Computed values

[r2SCAN+rVV10 fit to orders, Monte Carlo] rhombohedral GdIBr in R3m, no. 160: Curie temperature from exchange parameters fitted to energies of magnetic configurations = 344 K